First-principles data

formula, system, theory, remark, "N···N distance in the TS, breaking bond [Å]", "imaginary frequency of the transition state (magnitude, rigid slab) [cm^-1]", net charge on the adsorbate at the saddle point (Bader partitioning) [e], ZPE difference between transition state and initial state [eV]
N₂* dissociation to 2 N* on NH/Ir(111) at a coverage of 7.8 NH/nm², 1.03 nm² cell, rev-vdW-DF2, "the layer rearranges into a higher form than its reference, and a lower one may exist", 1.89, 565, -1.17, -0.08
N₂_ad → 2 N_ad on Mo(110) with a preadsorbed F layer of 10.7 atoms nm⁻², 1.12 nm² cell, rev-vdW-DF2, "the layer has a lower arrangement that the search missed; the layer rearranges into a higher form than its reference, and a lower one may exist", 1.86, 549, -1.72, -0.05